At the DFT (r2SCAN) level, orthorhombic ThHf2Bi [No. 63] shows a theoretical band-gap energy of 0.00 eV.
At the DFT (r2SCAN) level, Na2S [Pnma] shows an enthalpy of formation of -1.24 eV/atom. In experiments on Na2S (Fm-3m), the formation enthalpy is -373.2 kJ/mol, or -1.289 eV/atom (298 K).